B2 RuGa in Pm-3m | PET-OMat-S (machine-learned potential) (remark: without LO-TO splitting) | highest zone-center phonon frequency: 208 cm⁻¹